DFT (PBEsol) predicts that orthorhombic Au$_3$NbSe$_2$Te$_2$ (Cmm2) (in the unit cell of Ag$_3$NbSe$_2$Te$_2$) has a calculated minimum direct band gap of 1.188 eV.
DFT (PBEsol) gives Sr4Ir4CdInSi2 (I4mm) an average volume per atom of 23.7 Å^3/atom.
DFT (PBEsol) gives monoclinic Ga$_2$NSb (Cm) (remark: without LO-TO splitting) a highest phonon wavenumber at q = 0 (without LO–TO splitting) of 607 1/cm.
DFT (PBEsol) gives Nb3CuAu2Zn6 (Cmmm) (-2.4% uniaxial strain along [010]) (remark: doubtful) an elastic strain energy of 2.293 meV/atom.